crystal & symmetry & case & theory & remark & result & observed \\
\hline
ordered SrZr$_{0.5}$Ti$_{0.5}$O$_3$ & I4/m & - & PBE & doubtful & harmonic mean of the directional hole effective masses 1.909 mₑ & - \\
anatase-type zirconia & - & -3% biaxial strain in the (110) plane, other dimensions held & LDA & doubtful & harmonic mean of the directional hole effective masses 1.109 mₑ & - \\
ordered Sn$_{0.2}$Si$_{0.8}$C & I$\bar{4}$m2 & - & PBE & doubtful & harmonic mean of the directional hole effective masses 0.527 mₑ & - \\
ordered AlP$_{0.4}$As$_{0.6}$ & R3m & - & PBE+D3 & - & harmonic mean of the directional hole effective masses 0.286 mₑ; Hill shear modulus 43.00 GPa; VRH Young's modulus 108.5 GPa; elastic stiffness constant C$_{11}$ 141.2 GPa; elastic stiffness constant C$_{12}$ 47.22 GPa & - \\
tetragonal lead titanate & P4mm & - & vdW-DF-cx & - & harmonic mean of the directional hole effective masses 0.585 mₑ & - \\
ordered Ge$_{0.5}$Si$_{0.5}$O$_2$ & P$\bar{4}$2$_1$m & -1% biaxial strain in the (001) plane & PBEsol & - & harmonic mean of the directional hole effective masses 1.234 mₑ; E$_{strain}$ 2.712 meV atom⁻¹; ⟨σ$_∥$⟩ (tension positive) -4.657 GPa & - \\
α-lead fluoride & - & +1% biaxial strain in the (010) plane & PBEsol & doubtful & harmonic mean of the directional hole effective masses 1.642 mₑ & - \\
hafnium oxide & P4$_2$/nmc & - & LDA & doubtful & harmonic mean of the directional hole effective masses 1.191 mₑ & - \\
ordered Ge$_{0.25}$Si$_{0.75}$O$_2$ & C2 & +1% biaxial strain in the (001) plane & LAK & - & harmonic mean of the directional hole effective masses 2.424 mₑ & - \\
Bi$_2$FeAlO$_6$ & R3 & +2% biaxial strain in the (0001) plane & r2SCAN & not the ground state; doubtful & harmonic mean of the directional hole effective masses 2.131 mₑ & - \\
NaAgTa$_2$O$_6$ & R3 & - & PBE & doubtful & harmonic mean of the directional hole effective masses 2.192 mₑ & - \\
ordered Zr$_{0.25}$Ti$_{0.75}$O$_2$ & P2 & +1.6% uniaxial strain along [001], other dimensions held & r2SCAN & - & harmonic mean of the directional hole effective masses 2.001 mₑ; E$_{strain}$ 3.047 meV atom⁻¹; uniaxial stress (tension positive) 5.620 GPa & - \\
Ba3SnTi2O9 & P4/mmm & - & PBE & doubtful & harmonic mean of the directional hole effective masses 1.201 mₑ & - \\
GaAl2N3 & P3m1 & +4.5% shear strain between [11-20] and [1-100] & PBE & - & harmonic mean of the directional hole effective masses 0.566 mₑ; E$_{strain}$ 9.112 meV atom⁻¹; shear component of the stress tensor 5.763 GPa & - \\
NaMnO2 & P-1 & - & PBEsol+U & doubtful & harmonic mean of the directional hole effective masses 2.169 mₑ & - \\
zinc tin nitride & R$\bar{3}$m & on the lattice of ZnGeN2 & LDA & doubtful & harmonic mean of the directional hole effective masses 0.437 mₑ & - \\
ordered MoS$_{1.25}$Se$_{0.75}$ & Pm & -1.6% biaxial strain in the (001) plane & GFN1-xTB (tight binding) & doubtful & harmonic mean of the directional hole effective masses 2.236 mₑ & - \\
Zn$_3$MoN$_4$ & P2$_1$ & - & PBEsol & - & harmonic mean of the directional hole effective masses 0.761 mₑ; E − E(Pmn21 ordering) 147.1 meV atom⁻¹ & - \\
MgCdW2O8 & P2 & - & PBE & doubtful & harmonic mean of the directional hole effective masses 2.393 mₑ & - \\
LaYAl$_2$O$_6$ & P4/mmm & - & MS2 & doubtful & harmonic mean of the directional hole effective masses 0.848 mₑ & - \\
K$_2$AuYCl$_6$ & Fm$\bar{3}$m & - & LAK & - & harmonic mean of the directional hole effective masses 0.942 mₑ & - \\
KLaTi$_2$O$_6$ & P4/mmm & - & r2SCAN & doubtful & harmonic mean of the directional hole effective masses 1.355 mₑ & - \\
BaLuO$_2$I & Cmcm & - & r²SCAN+D3(BJ) & doubtful & harmonic mean of the directional hole effective masses 1.544 mₑ & - \\
lithium disulfide & P6$_3$/mmc & - & BLYP & - & harmonic mean of the directional hole effective masses 1.099 mₑ & - \\
rock salt sodium bromide & - & -2.4% biaxial strain in the (001) plane & PBE+D3(BJ) & - & harmonic mean of the directional hole effective masses 0.929 mₑ; E$_{strain}$ 5.896 meV atom⁻¹; ⟨σ$_∥$⟩ (tension positive) -1.642 GPa & - \\
ordered Ta$_{1.5}$Nb$_{0.5}$O$_5$ & Pmm2 & -1% biaxial strain in the (100) plane & PBE & - & harmonic mean of the directional hole effective masses 1.885 mₑ; E$_{strain}$ 4.354 meV atom⁻¹; ⟨σ$_∥$⟩ (tension positive) -5.227 GPa & - \\
YScIn$_2$N$_4$ & P2/m & - & PBEsol & doubtful & harmonic mean of the directional hole effective masses 0.414 mₑ & - \\
8H-ZnS & P63mc & at 8 GPa & LDA & - & harmonic mean of the directional hole effective masses 0.410 mₑ & ZnS (phase not stated) at ambient pressure: hole mass = 0.58 m_e \\
AuSbSSe & R3m & at 3 GPa & PBEsol & doubtful & harmonic mean of the directional hole effective masses 0.546 mₑ & - \\
spinel ZnSc$_2$S$_4$ & - & - & PBEsol & - & harmonic mean of the directional hole effective masses 0.392 mₑ & - \\
HfGeSi4N8 & R3m & - & optB88-vdW & - & harmonic mean of the directional hole effective masses 0.689 mₑ & - \\
Ba$_2$ZrSnO$_6$ & Fm$\bar{3}$m & at 4 GPa & PBEsol & doubtful & harmonic mean of the directional hole effective masses 1.166 mₑ & - \\